DFT results

Within DFT (PBE), Bi3 In5 [R3m, rhombohedral] is found to have a volume of 30.6 Å³/atom. Within MACE-MPA-0 (machine-learned potential), Mn1 N2 V1 [R-3m, rhombohedral] is found to have a volume of 8.4 Å³/atom.